DFT results

At the PBE level, the (11-20) ordered Ga0.25Al0.75N surface (P3m1) (6.3 Å film) shows an ionization energy of 5.80 eV.
At the HSE06@PBE level, the (001) ordered Ge0.5Si0.5O2 surface (C2) (12.7 Å film) shows an ionization energy of 9.62 eV.
According to PBE+D3(BJ), an isolated sheet of Mo3SSe3Te2 (Cm) (1 layer) (remark: doubtful) has an ionization energy of 5.19 eV.
At the PBE level, a slab cut parallel to the (10-11) plane of CaZn2Sb2 (about 14 Å thick, with Sn for the outermost Zn) shows an ionization energy of 3.68 eV.
In experiments on SiO2 (amorphous), the ionisation energy is 9.4 eV. At the r²SCAN+D4 level, the (101) α-cristobalite silicon dioxide surface (8.0 Å film) shows an ionization energy of 9.02 eV.
According to PBEsol, the (010) ordered Sc0.6In0.4N surface (Immm) (4.5 Å film) has an ionization energy of 4.01 eV.
At the LDA level, an isolated sheet of W3S4Se2 (Cm) (1 layer) (remark: doubtful) shows an ionization energy of 5.49 eV.
At the r²SCAN+rVV10 level, an isolated sheet of HfSSe (C2/m) (2 layers) shows an ionization energy of 6.10 eV.
According to HSE06@PBE, the (11-20) ordered In0.75Al0.25P surface (P3m1) (4.1 Å film) has an ionization energy of 6.14 eV.
Experimentally, the (110) surface of CdTe (F-43m) has an ionisation energy of 5.78 eV ((110) face, photothreshold). According to revPBE, the (110) zincblende cadmium telluride surface (F-43m) (11.7 Å film) has an ionization energy of 5.20 eV.
According to LDA, the (110) B1 lithium chloride surface (16.1 Å film) has an ionization energy of 6.77 eV.
At the LDA level, the (001) KSbSe2 surface (P2/c) (18.8 Å film) shows an ionization energy of 5.08 eV.
In the lab, Nb2O5 (phase not stated) shows an ionisation energy of 7.79 eV. According to r2SCAN, the (110) R-niobium(V) oxide surface (C2/m) (11.0 Å film) has an ionization energy of 6.97 eV.
According to HSE06, a slab cut parallel to the (010) plane of YScInN3 (about 7 Å thick (on the ordered crystal's own axes), with Lu for the outermost Y) has an ionization energy of 4.63 eV.
At the LDA level, the (11-20) ordered Ga0.25Al0.75Sb surface (R3m) (4.4 Å film) shows an ionization energy of 5.12 eV.
According to PBEsol, the (11-20) Be3CdS3Se surface (R3m) (3.6 Å film) has an ionization energy of 6.50 eV.
According to HSE06@PBE, the (100) tetragonal cesium hydrogen difluoride surface (15.3 Å film) has an ionization energy of 9.27 eV.
According to r²SCAN+D3(BJ), a (110) slab of nantokite (cuprous chloride) (9.4 Å film) has an ionization energy of 5.40 eV.
According to PBE, the (001) ordered Rb0.5Li0.5F surface (C2/c) (11.6 Å film) has an ionization energy of 5.72 eV.
At the r2SCAN level, the (11-20) CaCuP surface (P6_3/mmc) (8.0 Å film) shows an ionization energy of 3.69 eV.
At the PBE level, the (010) surface of SnGe4Se2Te3 (Cm) (8.2 Å film) shows an ionization energy of 4.62 eV.
According to PBEsol, the (0001) phenacite-type germanium(IV) nitride surface (6.2 Å film) has an ionization energy of 6.29 eV.
At the r2SCAN level, the (10-10) surface of In6PN5 (P31m) (5.5 Å film) shows an ionization energy of 5.19 eV.
At the HSE06@PBE level, the (10-10) ordered Mg0.5Zn0.5O surface (R-3m) (3.5 Å film) shows an ionization energy of 6.77 eV.